Computed values

With DFT-r2SCAN, we obtain for GaAgLiBa (P2/m, No. 10) (m/n superlattice, m = 1, n = 1) a mean distance from Li to its 6 nearest neighbours of 2.732 Å and a mean distance from Ag to its 6 nearest neighbours of 2.742 Å.